Computed values

Formula	System	Functional	Remark	Hole barrier from the Fermi level to the oxide's VBM [eV]
a stack of amorphous SiO2 between Ru(0001) electrodes with 1.1 more O per nm²	interface 1	HSE	one small model of the interface; run without spin; this method failed its lab check on electron barriers	4.13
Mo(110)/a-Al2O3/Mo(110) stack with 6.2 additional O atoms per nm²	interface no. 2	HSE	one small model of the interface; this method failed its lab check on electron barriers	3.72
Ti3AlC-electrode MIM stack, Ti3AlC(001)/a-HfO2/Ti3AlC(001)	interface no. 2	HSE	one small model of the interface; run without spin; this method failed its lab check on electron barriers	4.69
symmetric Pt(111)/a-ZrO2/Pt(111) capacitor structure	interface no. 1	HSE	one small model of the interface; run without spin; this method failed its lab check on electron barriers	2.14
stack of monoclinic ZrO2(010) between TiN(001) electrodes	interface no. 1	LAK	one small model of the interface; the same calculation in HSE06 failed its lab check on electron barriers	3.90
stack of orthorhombic Hf0.5Zr0.5O2 between TiN(111) electrodes with 5.6 more O per nm²	interface no. 2	r²SCAN	one small model of the interface; the same calculation in HSE06 failed its lab check on electron barriers	3.71
TiN(001)/a-Ta2O5/TiN(001) MIM stack with an additional O areal density of 5.2 nm⁻²	interface no. 2	HSE	one small model of the interface; this method failed its lab check on electron barriers	2.76
a stack of monoclinic HfO2(010) between Mo(110) electrodes	interface 2	GGA-PBEsol	one small model of the interface; the same calculation in HSE06 failed its lab check on electron barriers	3.08
a stack of amorphous HfO2 between W(110) electrodes	interface 2	r²SCAN	one small model of the interface; the same calculation in HSE06 failed its lab check on electron barriers	3.30
TaN-electrode MIM stack, TaN(001)/a-HfO2/TaN(001)	interface no. 1	GGA-PBEsol	one small model of the interface; the same calculation in HSE06 failed its lab check on electron barriers	3.16
stack of monoclinic HfO2(001) between TaC(001) electrodes	interface no. 1	HSE	one small model of the interface; this method failed its lab check on electron barriers	4.82
TiN(001)/a-HfO2/TiN(001) MIM stack with an additional O areal density of 5.2 nm⁻²	interface no. 1	GGA-PBEsol	one small model of the interface; the same calculation in HSE06 failed its lab check on electron barriers	1.80
Mo(110)/a-SiO2/Mo(110) stack with 1.8 additional O atoms per nm²	interface no. 1	LAK	one small model of the interface; the same calculation in HSE06 failed its lab check on electron barriers	3.76
W(110)/a-Al2O3/W(110) stack with 6.2 additional O atoms per nm²	interface no. 1	GGA-PBEsol	one small model of the interface; the same calculation in HSE06 failed its lab check on electron barriers	2.94
a stack of orthorhombic Hf0.5Zr0.5O2 between W(001) electrodes	interface 2	r²SCAN	one small model of the interface; the same calculation in HSE06 failed its lab check on electron barriers	3.21